Calculated properties

RPBE//rev-vdW-DF2 gives Al(CH₃)₂F on Al-terminated γ-TiAl(110) (remark: the same calculation in rev-vdW-DF2 missed its lab check) an energy of adsorption (negative = exothermic) of -0.68 eV and an E_form using solid Al and CH₄, HF and H₂ gases as references of -0.64 eV. RPBE-D3//r2SCAN+rVV10 gives SiCl₂ adsorbed on the amorphous HfO₂ surface carrying 6.7 OH per square nanometre (undissociated, 0.84 molecules/nm²) (remark: not checked against measurements; one small patch, and a learned potential made the glass; a bond of the surface opens) an adsorption energy, defined as E(adsorbate/surface) − E(surface) − E(free adsorbate) of -1.66 eV. RPBE//rev-vdW-DF2 gives MoCp(CO)2(NO) adsorbed on Mo(321) (remark: the same calculation in rev-vdW-DF2 missed its lab check) an energy of adsorption (negative = exothermic) of -3.28 eV and a formation energy (reference states: Mo(s), CH₄(g), H₂O(g), NH₃(g), H₂(g)) of 9.22 eV. r2SCAN+rVV10 predicts that Ti(OiPr)4 adsorbed on Si0.5Ge0.5(100)-(2×1), with one H on each dimer atom (undissociated, 0.41 molecules/nm²) (remark: not checked against measurements; one random arrangement of the alloy) has an adsorption energy, defined as E(adsorbate/surface) − E(surface) − E(free adsorbate) of -0.76 eV. HSE06-D3//r2SCAN+rVV10 gives C2H6 adsorbed on dried amorphous SiO2, with strained, exposed Si and 1.4 free OH per nm² (coverage 0.69 per nm², intact) (remark: the same calculation in r2SCAN+rVV10 missed its lab check; one small patch, and a learned potential made the glass; the surface is metastable, as it has a lower form) an adsorption energy, defined as E(adsorbate/surface) − E(surface) − E(free adsorbate) of -0.37 eV. HSE06-D3//r2SCAN+rVV10 predicts that MoO₂Cl₂ adsorbed on the clean α-MoO₃(010) surface (undissociated, 0.77 molecules/nm²) (remark: not checked against measurements) has an adsorption energy, defined as E(adsorbate/surface) − E(surface) − E(free adsorbate) of -0.57 eV. rev-vdW-DF2//r2SCAN+rVV10 gives Ta(NtBu)(NEt2)3 adsorbed on Si(111), with one H on each top Si atom (coverage 0.65 per nm², intact) (remark: not checked against measurements) an adsorption energy, defined as E(adsorbate/surface) − E(surface) − E(free adsorbate) of -0.75 eV. r2SCAN+rVV10 gives CoCp(CO)2 adsorbed on TiN(111), with a full layer of NH in the places of the next N (undissociated, 1.08 molecules/nm²) (remark: not checked against measurements; an idealized termination) an adsorption energy, defined as E(adsorbate/surface) − E(surface) − E(free adsorbate) of -0.65 eV. ωB97M-V//r2SCAN+rVV10 predicts that acetone adsorbed on bare Cu2O(111) (undissociated, 0.81 molecules/nm²) has an adsorption energy, defined as E(adsorbate/surface) − E(surface) − E(free adsorbate) of -1.39 eV. RPBE//rev-vdW-DF2 gives Al(CH₃)₂Cl* on Al-terminated θ-CuAl₂(001) with 21.9 Cu* per nm² already present (simulation cell of 1.46 nm² in the surface plane) (remark: the same calculation in rev-vdW-DF2 missed its lab check on clean surfaces; the surface itself rearranges; the layer rearranges into a lower form than its reference; an adsorbed state may be short-lived; it may split as it lands; the layer has a lower arrangement that the search missed; the layer is metastable) an energy of adsorption (negative = exothermic) of -0.50 eV and an adsorption energy penalty vs. the clean surface (positive = weaker binding) of 0.07 eV. optB88-vdW//rev-vdW-DF2 predicts that Si2Cl6 adsorbed on Si-terminated CoSi2(111) (remark: the same calculation in rev-vdW-DF2 missed its lab check) has an energy of adsorption (negative = exothermic) of -0.65 eV and an E_f [HCl(g)/SiH₄(g)/H₂(g) reference] of -5.56 eV. RPBE-D3//r2SCAN+rVV10 predicts that adsorbed Si₂Cl₆ on an isolated S-deficient MoS₂ monolayer, one out of every 16 upper-face S atoms being absent (undissociated, 0.72 molecules/nm²) (remark: not checked against measurements) has an adsorption energy, defined as E(adsorbate/surface) − E(surface) − E(free adsorbate) of -0.60 eV.